First-principles data

Crystal; Symmetry; Case; Functional; Remark; Conduction-band effective mass [m₀]
cubic Ni₂SiO₄; Fd3̄m; -; PBEsol; -; 0.96
In2Al5P7; R3m; on the lattice of Ga2Al5P7; r2SCAN; -; 0.34
tetragonal ordered Hg₀.₂Zn₀.₈S; I4̄; -; optB88-vdW; -; 0.14
tetragonal ordered Mg₀.₅Cd₀.₂₅Zn₀.₂₅Se; I4̄2m; -; vdW-DF2; -; 0.12
rhombohedral COSe; R3m; in the COS lattice; TASK; doubtful; 2.06
monoclinic C₈H₂₀Cl₄Se₂Sn; P2₁/c; -; rVV10; -; 1.53
CaSeF; C2/m; -; HSE06; -; 0.72
tetragonal PbO; -; +6.75% shear deformation between [100] and [001]; HSE06; -; 0.33
SO2; Aea2; -; PBEsol+D3; -; 1.74
Ca2NbN3; C2/c; -3% biaxial strain in the (010) plane; r2SCAN; -; 0.92
bromide of Millon's base (Hg₂NBr); -; -; PBEsol; -; 0.29
cubic Pb₂AlNbO₆; Fm3̄m; ε_[110] = -1.2%, uniaxial; optB88-vdW; doubtful; 0.58
orthorhombic Hf₂TiSiO₈; Cmm2; -3% isotropic strain within the (001) plane; GLLB-SC; doubtful; 2.60
rhombohedral Au₃VS₃Te; R3m; -; HSE06; doubtful; 1.81
WSe2; P-6m2; +3% biaxial strain in the (0001) plane; TM; -; 0.44
Cd2GeSiN4; I-42m; +3% biaxial strain in the (001) plane, other dimensions held; mBJ; -; 0.21
monoclinic CaTiAs₂O₈; C2/m; -; r2SCAN; doubtful; 1.34
tetragonal XeF₄; I4/m; external pressure of 4 GPa; r2SCAN+D3(BJ)-ATM; -; 1.79
tetragonal Cs₄RbAuO₂Se; P4/mmm; -; rSCAN; -; 0.90
rhombohedral AcCd₂BiO₆; R3; -1.2% isotropic strain within the (0001) plane; PBEsol; -; 0.25
CIN; R3m; -; r2SCAN+D3(BJ); -; 0.91
tetragonal ordered Cd₀.₄Mg₀.₆Te; I4̄m2; -; PBEsol; -; 0.13
CO2; P42/mnm; at 1 GPa; rVV10; -; 0.73
tetragonal Ba₂MoO₅; I4mm; -; HSE06; -; 3.11